{"compound": "reaction TiCpCl3(g) + 7/2 SiH3CH3(g) → TiSi2(s) + 3/2 SiCl2(g) + 17/4 C2H2(g) + 35/4 H2(g)", "method": "ωB97M(2) with measured sublimation enthalpies and rev-vdW-DF2's formation energy of the solid", "remark": "the same calculation in ωB97M-V missed its lab check", "enthalpy of reaction at 298 K [eV]": 13.50}
{"compound": "reaction MoH2Cp2(g) + 6 O3(g) → Mo(s) + 8 CO2(g) + 2 CO(g) + 6 H2(g)", "method": "CCSD(T) with measured sublimation enthalpies", "enthalpy of reaction at 298 K [eV]": -46.90}
{"compound": "reaction NiCp2(g) + 10 HCOOH(g) → Ni(s) + 20 CO(g) + 15 H2(g)", "method": "CCSD(T) with measured sublimation enthalpies", "enthalpy of reaction at 298 K [eV]": 12.89}
{"compound": "the reaction Mo(C6H6)2(g) + 2 SiH4(g) → MoSi2(s) + C6H6(g) + 3 C2H2(g) + 4 H2(g)", "method": "ωB97M-V with measured sublimation enthalpies and rev-vdW-DF2's formation energy of the solid", "remark": "this method missed its lab check", "enthalpy of reaction at 298 K [eV]": 2.63}
{"compound": "reaction Ir(hfac)(CO)2(g) + 10 H2O(g) → Ir(s) + 7 CO2(g) + 15/2 H2(g) + 6 HF(g)", "system": "hfac: hexafluoroacetylacetonate", "method": "CCSD(T) with measured sublimation enthalpies", "enthalpy of reaction at 298 K [eV]": -0.51}
{"compound": "the reaction Pt(MeCp)(CH3)3(g) + 9 HCOOH(g) → Pt(s) + 18 CO(g) + 17 H2(g)", "method": "ωB97M(2) with measured sublimation enthalpies", "remark": "the same calculation in ωB97M-V missed its lab check", "enthalpy of reaction at 298 K [eV]": 13.22}
{"compound": "reaction Rh(EtCp)(CO)2(g) + 0.1786 CH3CH2OH(g) → Rh(s) + 5/7 cyclo[C(CHCH3)CHCHCHCH](g) + 2.179 CH2CO(g)", "method": "CCSD(T) with measured sublimation enthalpies", "enthalpy of reaction at 298 K [eV]": 3.04}